Si substituting for Mo at the Σ9 (114)[1-10] symmetric tilt grain boundary in bcc Mo, GB coverage of one Si atom per 0.21 nm², uniaxial strain along the GB normal at 0 K with no lateral strain, 36-site bicrystal supercell, shortest dimension 4.5 Å, 14 Å between GBs, zero strain at the solute-free bicrystal length, positive in tension by GGA-PBEsol (remark: not fully relaxed) → normal stress σ_n (ε = 12.75%) 15.8 GPa, normal stress σ_n (ε = 13.5%) 14.5 GPa, normal stress σ_n (ε = 15%) 17.6 GPa